Calculated properties

amorphous Si28B24N54C8H10 cell representing SiBCN with 8 at.% H, reaction Si-N + H2O → Si-OH + H-N of one molecule with one Si-N bond, one typical scissile bond (1.72 Å), attack at Si bearing 3 N and 1 C, leaving-group N attached to 1 B and 2 Si at 108° and 117° to the scissile bond
functional: PBE0-D3(BJ) on r2SCAN+rVV10 geometries
remark: the glass is a bond-switching model; this glass's gap and easiest reactions may be those of defects; the attacked bond doesn't fully break
calculated E_LUMO − E_HOMO at Γ for the TS cell: 3.88 eV
calculated Γ-point band gap of the product supercell: 4.00 eV

Al-decorated Σ5 (310)[001] symmetric tilt GB in face-centred cubic Cu, taking the place of copper atoms, 4.95 solute atoms per square nanometre
functional: PBEsol + Landauer transport
remark: the same calculation in r2SCAN missed its lab check on pure metals' clean boundaries; may not be converged
solute contribution to the specific grain boundary resistance: 0.038 fΩ m²
resistance-area product: 0.189 fΩ m²
average reflection probability R: 17.8 %
area-normalized Landauer conductance: 0.9430 ×10¹⁵ S/m²

Ba-doped m-HfO2 (P21/c), 3.12 cat% Ba, with 1.56% compensating O vacancies, polar-phase (111) in-plane lattice, ε_∥ = -2%, this phase in its lowest-energy epitaxial orientation, single quasirandom Hf31BaO63 supercell
functional: DFT-LDA
remark: not checked against measurements; the monoclinic phase is strongly distorted
relative energy with respect to the ferroelectric Pca2_1 film: 29.5 meV per formula unit

In-Zn-O in the amorphous phase (In:Zn at. ratio 1:1), O atom (neighbours Zn at 2.00 Å (which has 4 O), Zn at 2.02 Å (4 O), Zn at 2.09 Å (4 O), In at 2.20 Å (6 O); 3.44 Å from the defect) at an O vacancy (charge 0; the missing O was bonded to 1 In and 3 Zn; nearest metals In at 1.7 Å, Zn at 1.7 Å, Zn at 1.7 Å, Zn at 2.6 Å and Zn at 3.3 Å)
functional: LAK with a full core hole on r2SCAN geometries
remark: such values missed their lab check; a learned potential made the glass
O K-edge absorption onset shift relative to the same atom without the defect: 0.33 eV
O K-edge NEXAFS centroid shift referenced to the same atom without the defect: -0.19 eV

amorphous SiO2 with 4.1 OH per 100 Å² of surface, reaction [C4H7O2]* + Ru(EtCp)2 → EtCp* + [C4H7O2]Ru(EtCp) (Ru(EtCp)2 = bis(ethylcyclopentadienyl)ruthenium) at a full inhibitor layer of butanoic acid (bound by nPrCOOH + OH* → C4H7O2* + H2O; 3.4 per nm²), lateral cell area 1.45 nm², under 10 Pa of gas
functional: transition-state theory on r2SCAN+rVV10
remark: not checked against measurements; a higher saddle may lie on the way; from a constrained structure, not a true saddle; one patch of a glass that a learned potential made; the slab has a lower form; with estimated vibrations
log10 of the frequency factor for reaction of the adsorbed molecule in s⁻¹ at 250 °C: 11.1
log k (base 10, k in s⁻¹) for the surface reaction from the adsorbed state at 250 °C: -28.4

monoclinic HfO2 (space group P21/c), interstitial Au, charge +2, spin 1/2, about Ci symmetry, nucleus: O with 1 Au at 2.09 Å and 3 Hf at 2.13 to 2.26 Å, 2.09 Å from the atom with the most spin, mean of 2 alike
functional: DD-PBE0 on HSE06 geometries
remark: this charge is never the stable one
¹⁷O Fermi contact term: -37.6 MHz
A_dip(¹⁷O) (A∥ = A_iso + 2A_dip): -23.9 MHz
eQV_zz/h at the ¹⁷O nucleus: -5.34 MHz
Voronoi atomic spin population ρ: 0.136 electrons

AlHI2 on the Al-terminated (001) surface of θ-phase CuAl2
functional: RPBE//rev-vdW-DF2
remark: the same calculation in rev-vdW-DF2 missed its lab check
adsorption energy E_ads (negative = bound): -1.26 eV
E_f [reference phases: Al(s), HI(g), H2(g)]: -2.70 eV

the gas-phase reaction Al(N(CH3)2)2(CH3) → Al(N(CH3)2)2 + CH3
functional: CCSD(T)//PBE0-D3(BJ)
remark: not checked against measurements
298 K enthalpy of reaction: 350.4 kJ/mol

one added water molecule (whole or as two hydroxyls) in amorphous InGaZnO4 of low density (5.53 g/cm³), at a site beside a void where it rests at charge 0 as two hydroxyls, with O bonded to Ga at 1.97 Å, In at 2.15 Å, and O bonded to Ga at 1.93 Å, In at 2.16 Å
functional: HSE
remark: a learned potential made the glass; not checked against measurements, and a related check on crystals missed; one site in one model
energy of the hydroxyl pair with respect to the undissociated molecule: -0.02 eV

LuAgPb (space group P-62m), r2SCAN structure
functional: LAK + Boltzmann transport with a constant mean free path
remark: not checked against measurements
transverse ordinary magnetoresistance Δρ/ρ_0 (three-axis mean, B × mean free path = 100 T·nm): 2.7 %
transverse ordinary magnetoresistance Δρ/ρ_0 (three-axis mean, B × mean free path = 1000 T·nm): 97 %
longitudinal orbital MR ratio [ρ(B) − ρ(0)]/ρ(0) at Bℓ = 100 T nm, three-axis mean: 0.78 %
longitudinal orbital MR ratio [ρ(B) − ρ(0)]/ρ(0) at Bℓ = 1000 T nm, three-axis mean: 16 %

wurtzite ZnO, N incorporated on the O sublattice next to a vacant Zn site, charge 0, spin 1/2, about C1 symmetry, nucleus: Zn with 4 O at 1.94 to 2.06 Å, 2.89 Å from the atom with the most spin
functional: HSE
remark: this charge is never the stable one; the isotropic part lacks core polarization
zinc-67 hyperfine interaction along the principal axis of weakest coupling: -0.18 MHz
principal component of A(⁶⁷Zn) with the second-largest absolute value: -0.46 MHz
⁶⁷Zn principal hyperfine coupling constant (largest in magnitude): 1.85 MHz

cubic diamond (C), substitutional Cl, charge -2, spin 1/2, about Cs symmetry, nucleus: C with 4 C at 1.53 to 1.55 Å, 2.34 Å from the atom with the most spin, mean of 2 alike
functional: PBEsol on HSE06 geometries
¹³C Fermi contact term a: 33.3 MHz
anisotropic ¹³C HFC A_aniso (A∥ = A_iso + 2A_aniso): 2.09 MHz
Voronoi atomic spin population ρ: 0.026 electrons

adlayer of MoCp on Mo(110), A = 1.12 nm²
functional: optB88-vdW//rev-vdW-DF2
remark: not checked against measurements
average formation energy per adsorbate at a coverage of 0.9 nm⁻², relative to bulk Mo and gas-phase CH4 and H2: 4.89 eV
average formation energy per adsorbate at a coverage of 2.7 nm⁻², relative to bulk Mo and gas-phase CH4 and H2: 4.36 eV
average formation energy per adsorbate at a coverage of 3.6 nm⁻², relative to bulk Mo and gas-phase CH4 and H2: 4.46 eV
average formation energy per adsorbate at a coverage of 4.5 nm⁻², relative to bulk Mo and gas-phase CH4 and H2: 4.87 eV

In-Zn-O in the amorphous phase (In:Zn at. ratio 1:5), O atom (bonded to 4 Zn at 1.93 to 1.99 Å), pristine structure from quench run 2
functional: HSE06 on r2SCAN geometries
remark: such values missed their lab check; a learned potential made the glass
¹⁷O quadrupole coupling C_Q (eQV_zz/h): 1.62 MHz

gas-phase dissociative ionization e⁻ + Al(iPr)Cl2 → Al(iPr)Cl + Cl⁺ + 2 e⁻
functional: CCSD(T)//ωB97X-D3(BJ)
remark: not checked against measurements
thermodynamic energy threshold E_thr at 0 K: 17.98 eV

Si in place of one Ru atom 2.3 Å below the Ru(10-11) surface
functional: BEEF-vdW on rescaled rev-vdW-DF2 geometries
remark: the same calculation in rev-vdW-DF2 missed its lab check on pure metals
E_sub (Si replacing Ru, solid Si and Ru as references): -0.40 eV
segregation energy relative to the equivalent site 4.4 Å below the surface (negative if this site is favored): 0.03 eV

L12 Pt3Zn, cell and coordinates from the r²SCAN meta-GGA
functional: LAK + Boltzmann transport with a constant relaxation time
remark: the same calculation in r2SCAN missed its lab check on Hall coefficients for a constant mean free path
ordinary Hall effect (OHE) coefficient at 295 K (weak field, negative for electrons): 0.697 ×10⁻¹⁰ m³/C

[ScF2(H2O)4]⁺(aq) + F⁻(aq) ⇌ [ScF3(H2O)3](aq) + H2O
functional: ωB97M-V/C-PCM//B3LYP-D4 with no outer waters
remark: the same calculation in ωB97M-V/SMD missed its lab check
log10 K_assoc at T = 25 °C: 21.2

gaseous Pt(CH3)2(cod), 10 Pa in 100 Pa of N2, cod: 1,5-cyclooctadiene
functional: unimolecular rate theory on ωB97M(2)//PBE0-D3(BJ)
remark: the same calculation in ωB97M-V missed its lab check on main-group rates; faster routes may be missing
log10(k_max / s⁻¹) for total one-step unimolecular decomposition at 100 °C, with k_max an upper bound: -15.8
log10(k_max / s⁻¹) for total one-step unimolecular decomposition at 200 °C, with k_max an upper bound: -8.2
log10(k_max / s⁻¹) for total one-step unimolecular decomposition at 300 °C, with k_max an upper bound: -3.2
log10(k_max / s⁻¹) for total one-step unimolecular decomposition at 400 °C, with k_max an upper bound: 0.2
lower-limit temperature for total one-step unimolecular decomposition at 0.01 s⁻¹: 335 °C

C11b WSi2 with Sb substituted on Si sites at the (103)[010] symmetric tilt grain boundary, area per solute atom of 1.00 nm²
functional: r²SCAN
remark: not checked against measurements
solute binding energy at the most stable site relative to a substitutional site in bulk WSi2, negative if bound: -0.44 eV

outward diffusion of H at the W(110) surface, 1.8 H atoms/nm², from its most stable site up to 2.15 Å deep to that on the surface
functional: r2SCAN+rVV10 on rescaled rev-vdW-DF2 geometries
overall activation barrier E_a (not ZPE-corrected): 0.05 eV

diffusion of the pair of substitutional As and a vacancy on Si sites along the Σ13 (510)[001] symmetric tilt grain boundary in diamond-cubic Si, Q = 0
functional: DD-PBE0
remark: not checked against measurements
segregation energy relative to the same defect in bulk Si (negative = favorable): -1.33 eV

TiAl (space group P4/mmm, #123), F diffusing interstitially, highest-energy TS for 3D migration, F coordination: 1 Al + 2 Ti
functional: r²SCAN
remark: run without spin, though r2SCAN would give the crystal moments
shortest fluorine-aluminum distance: 1.76 angstrom
shortest fluorine-titanium distance: 2.02 angstrom
distance from F to the nearest ideal Al lattice site: 1.37 angstrom
jump length of F: 1.58 angstrom

amorphous Al2O3 slab with an areal density of 7.2 OH per nm², etch step *Al + *OH + HF(g) + HF(g) → *Al-F + HF(g) + H2O(g) (HF turning OH into H2O, with a second HF as the proton's relay), cell area 1.11 nm²
functional: r2SCAN+rVV10
remark: not checked against measurements; one patch of a glass that a learned potential made; other bonds change too; the surface is metastable, as it has a lower form
ΔE_co-ads of the two molecules prior to reaction (negative means binding): -1.72 eV

zinc-blende Ge0.5Si0.5, Al incorporated on the Si sublattice, ordered model, q = -1, n_def = 1×10²⁰ cm⁻³, without phonon-carrier scattering
functional: PBEsol (partly with r2SCAN force constants) + T-matrix and Boltzmann transport
remark: the same calculation in r2SCAN missed its lab check on dopants that give free carriers; the change in the bonds probably reaches beyond the atoms calculated; the real, disordered material conducts heat much less well
average inverse phonon lifetime due to defects at 0.5 THz: 0.0043 ns⁻¹
average inverse phonon lifetime due to defects at 1 THz: 0.075 ns⁻¹
average inverse phonon lifetime due to defects at 1.5 THz: 0.51 ns⁻¹
average inverse phonon lifetime due to defects at 2 THz: 4.6 ns⁻¹
average inverse phonon lifetime due to defects at 3 THz: 42 ns⁻¹
average inverse phonon lifetime due to defects at 4 THz: 25 ns⁻¹

SiF2I* → SiFI* + F* on the Si-terminated Mo3Si(110) surface
functional: rev-vdW-DF2
remark: this method missed its lab check
reaction barrier measured from the adsorbed reactant: 0.80 eV

cation–anion codoped Pca2₁ ZrO2 (Ta on 12.5% of cation sites, N on 6.25% of anion sites), fully relaxed, single Zr28Ta4O60N4 SQS
functional: GGA-PBEsol
remark: not checked against measurements
mean optical dielectric constant: 5.89

BaAl2Si2 (space group Cmcm, #63), structure optimized with r2SCAN, axes chosen so that b > c > a
functional: r2SCAN with spin–orbit coupling + Boltzmann transport with a constant mean free path
remark: the same calculation in r2SCAN missed its lab check
apparent carrier density 1/(e·abs(⟨R_H⟩)) at 295 K: 0.513 ×10²² cm⁻³
carrier Hall mobility normalised to a mean free path of 1 nm at 295 K: 2.15 cm²/Vs

gaseous In(guan), guan: N,N'-diisopropyl-2-dimethylamidoguanidinato
functional: PBE0-D3(BJ)
r(In-N) between the central atom and the ligand: 2.314 angstrom
IAO atomic charge at the In centre: 0.34 e
Bader charge of the central In atom: 0.63 e

Cl substituting for Si at the coincidence interface of tetragonal MoSi2(110) with β-Si3N4(0001), one solute atom per 0.53 nm², with Si3N4 strained 3.1% and 2.8% to fit a 3:1 surface-cell match at 29.9° rotation
functional: r²SCAN
remark: this method missed its lab check; an idealized interface, with no sites tried inside the Si3N4; the fracture surfaces are metastable
Rice-Wang change in work of separation per solute atom, solute on the MoSi2 fracture surface (negative if embrittling): -1.49 eV
change in ideal work of separation per unit area on solute segregation, solute remaining on the MoSi2 surface: -0.45 J m-2

the gas-phase dissociative electron attachment e⁻ + ClO3F → ClO2F⁻ (much stretched) + O
functional: r2SCAN-D4//ωB97X-D3(BJ)
remark: not checked against measurements
thermodynamic energy threshold E_thr at 0 K: -0.05 eV

inward diffusion of B at the Al/Sc-terminated Al3Sc(111) surface, 1.1 B atoms/nm², from its most stable site on the surface to that up to 2.15 Å deep
functional: BEEF-vdW on rescaled rev-vdW-DF2 geometries
remark: not checked against measurements
overall activation barrier E_a (not ZPE-corrected): 0.74 eV